* Fe7 Mn2 Si3 in Cmcm, No. 63: DFT-r2SCAN mass per unit volume 6.91 g/cm³, energy relative to competing phases 84 meV atom⁻¹, atomization energy per atom 4.60 eV/atom, N(E_F) 0.50 per eV per atom
* Zn3Rh2GeO8 in C2/m: DFT-r2SCAN magnetic moment 0.00 Bohr magnetons per atom
* Zn12Sn12As6P17N in P1: r2SCANh magnetic moment 0.00 Bohr magnetons per atom
* B3 Cs1 Mg4 N6 in Immm, No. 71: DFT-r2SCAN incompressibility 77 GPa
* (100) lithium tellurate surface in P21/c, No. 14: HSE06, as a correction to r2SCAN+rVV10 HSE06-calculated ionization energy (IE) 6.36 eV, electron affinity χ of the lowest-energy surface calculated with HSE06 2.45 eV
* Al1 Te1 Zr1 in P4/nmm, No. 129: DFT-r2SCAN mass per unit volume 6.06 g/cm³, energy relative to competing phases 153 meV atom⁻¹, atomization energy per atom 4.53 eV/atom, N(E_F) 0.44 per eV per atom
* Eu1 Ge39 S8 Se32 in P1, No. 1: DFT-r2SCAN mass per unit volume 4.77 g/cm³, energy relative to competing phases 83 meV atom⁻¹, atomization energy per atom 3.45 eV/atom
* Gd1 Ge38 Na1 S8 Se32 in P1, No. 1: DFT-r2SCAN volume 24.9 Å3/atom
* BeSiP2 in Pna21, interstitial H: the study of a defect (r2SCAN, against HSE06's band edges) ΔE_f of the defect at midgap under optimal growth conditions for its formation 2.01 eV
* Ga3 Tb1 in Pm-3m, No. 221: DFT-r2SCAN mass per unit volume 7.99 g/cm³, energy relative to competing phases 44 meV atom⁻¹, N(E_F) 0.42 per eV per atom
* Cd1 Na2 S4 Sn1 in I-4, No. 82: r2SCAN+rVV10 calculated energy gap 2.38 eV
* F6 Ni1 Sr2 in P-3, No. 147: r2SCAN+U+rVV10 volume 12.7 Å3/atom